compound; system; method; remark; result
dissociation step *Ru(CH2CHCHCH2)(CO)3 → *Ru(CO)3 + *CH2CHCHCH2 on the (0001) facet of Ru; -; RPBE//rev-vdW-DF2; this method puts whole depositions too far uphill; ΔE of reaction with adsorbates at infinite separation -0.18 eV
clean Si(001)-(2×1); "reaction SiCl2(g) → SiCl2* (addition to dangling bonds; the Si atom bridges the two sites) at neighbouring atoms of two dimers in one row (bare Ge and bare Ge), A = 2.36 nm² per surface cell"; rev-vdW-DF2//r2SCAN+rVV10; "not checked against measurements; a state with two lone dangling bonds may have a lower, spin-polarized form"; reaction energy relative to the separated reactants -1.74 eV
CHCHCHCHC(ads) → CCHCHCHC(ads) + H(ads) on the Ir(211) surface; -; optB88-vdW//rev-vdW-DF2; not checked against measurements; ΔE of reaction with adsorbates at infinite separation -0.19 eV
amorphous Al2SiO5 network; reaction Al-O + HF → Al-F + H-O of one molecule with one Al-O bond, breaking one 1.7 Å bond picked so that both TS and product lie low in energy, where the target Al has 4 bonds to O and the outgoing O has 2 to Al meeting at 126°; r2SCAN on r2SCAN+rVV10 geometries; "the same calculation in r2SCAN+rVV10 missed its lab check on reaction energies; a learned potential made the glass; other bonds change too; the search is unsure in glasses with a metal; the molecule falls apart with no barrier; the attacked bond doesn't fully break"; reaction energy ΔE referenced to the isolated molecule and the bare glass, negative if favorable -1.98 eV
amorphous SiO2 with 4.1 OH per nm²; "reaction [C5H12O2Si]H* + RuO4 → [C5H12O2Si]ORuO2(OH)* at a full inhibitor layer of trimethoxy(propyl)silane (bound by Si(nPr)(OMe)3 + H* → SiC5H13O2* + CH4O; 2.8 per nm²), less one molecule per cell,, 1.45 nm² cell"; HSE06-D3(BJ)//r2SCAN+rVV10; "not checked against measurements; one patch of a glass that a learned potential made; the slab has a lower form"; reaction energy to the adsorbed products, relative to the separated reactants -2.45 eV
bare W(110); etch step CCl4(g) → CCl (on 3 W) + 3 Cl (each on 3 W) (CCl4 breaking its C-Cl bond), 1.13 nm² cell; r2SCAN+rVV10; not checked against measurements; reaction energy from the separated reactants to the product -9.36 eV
cyclo[CH(SiI3)CHCHCHCH]* ⟶ (Cp)* + SiI3* on NiSi(111) with mixed Ni/Si termination; -; RPBE//rev-vdW-DF2; not checked against measurements; ΔE of reaction with adsorbates at infinite separation -0.74 eV
the reaction CH3NH2* → CH3* + NH2* on Mo(321); -; r2SCAN+rVV10//rev-vdW-DF2; not checked against measurements; ΔE of reaction with adsorbates at infinite separation -2.00 eV
TiI4* + AlI3* → AlI4* + TiI3* on Al3Ti(110) (Al termination); -; rev-vdW-DF2; "this method puts whole depositions too far uphill; a pose with a barely broken bond is lower"; ΔE of reaction with adsorbates at infinite separation 0.98 eV
the reaction H2* + I* → HI* + H* on Si-terminated Mo3Si(110); -; r2SCAN+rVV10//rev-vdW-DF2; not checked against measurements; ΔE of reaction with adsorbates at infinite separation 1.20 eV
BHOC(CF3)(CHC(CF3)(O))* → BOC(CF3)(CHC(CF3)(O))* + H* on Rh(211); -; r2SCAN+rVV10//rev-vdW-DF2; "not checked against measurements; the slab's lower magnetic state isn't used"; ΔE of reaction with adsorbates at infinite separation -0.96 eV
OH-terminated amorphous HfO2 (6.7 OH nm⁻²); reaction O-H* + Hf(MeCp)2Me(OMe) → O-Hf(MeCp)2(OMe)* + CH4 (Hf(MeCp)2Me(OMe) = methoxo(methyl)bis(methylcyclopentadienyl)hafnium), A = 1.19 nm² per cell; HSE06-D3(BJ)//r2SCAN+rVV10; "not checked against measurements; one patch of a glass that a learned potential made"; "reaction energy to the adsorbed products, relative to the separated reactants -2.94 eV; reaction energy to the fully separated products, referenced to the separated reactants -2.57 eV; ΔE_des (gaseous product) 0.36 eV"
bare Cu(111); "reaction RuCp2 → C10H9Ru* + H* (by C-H scission; RuCp2 = bis(cyclopentadienyl)ruthenium) at a full inhibitor layer of 3-hexyne (bound by hexyne → C6H9* + ½ H2; 2.7 per nm²), 1.48 nm² cell"; rev-vdW-DF2//r2SCAN+rVV10; "not checked against measurements; the inhibitors move aside, over an unknown barrier"; reaction energy to the adsorbed products, relative to the separated reactants 0.77 eV
amorphous Si3N4 surface with 4.3 NH2 nm⁻² and 4.3 NH nm⁻²; "reaction N-[C3H7Cl2Si]* + MoCl5 → N-MoCl4* + [C3H7Cl2Si]Cl at a full inhibitor layer of trichloro(propyl)silane (bound by Si(nPr)Cl3 + H* → SiC3H7Cl2* + HCl; 2.6 per nm²), less one molecule per cell,, A = 1.16 nm² per cell"; rev-vdW-DF2//r2SCAN+rVV10; "not checked against measurements; its edge-sharing tetrahedra may be unusually reactive; one patch of a glass that a learned potential made; the separated products may be too high; the slab has a lower form"; reaction energy to the fully separated products, referenced to the separated reactants -1.50 eV
OH-terminated amorphous Al2O3 (7.2 OH nm⁻²); "reaction O-[C10H23Si]* + MoCl5 → O-MoCl4* + [C10H23Si]Cl at a full inhibitor layer of (dimethylamino)dimethyl(octyl)silane (bound by SiMe2(nOct)(NMe2) + H* → SiC10H23* + C2H7N; 2.7 per nm²), less one molecule per cell,, A = 1.11 nm² per cell"; r2SCAN+rVV10; "not checked against measurements; energies may be too low, as the slab itself rearranged; one patch of a glass that a learned potential made; the slab has a lower form"; reaction energy to the adsorbed products, relative to the separated reactants -1.06 eV
the reaction AlClF2* → AlClF* + F* on Al-terminated Al3Ta(110); -; RPBE//rev-vdW-DF2; this method puts whole depositions too far uphill; ΔE of reaction with adsorbates at infinite separation 0.73 eV
the reaction SiHOH* → SiOH* + H* on Si-terminated hexagonal MoSi2(10-11); -; RPBE//rev-vdW-DF2; not checked against measurements; ΔE of reaction with adsorbates at infinite separation -0.38 eV
H/O/TiN(111) with a full O layer on the next-layer N sites and an H:O ratio of 1:3, H sitting on O; reaction O-H* + MoCp2H2 → O-MoH2(C5H5)* + CpH (MoCp2H2 = bis(cyclopentadienyl)dihydridomolybdenum), A = 0.93 nm² per cell; rev-vdW-DF2//r2SCAN+rVV10; "not checked against measurements; the gaseous product is hardly bound there"; reaction energy to the adsorbed products, relative to the separated reactants 0.86 eV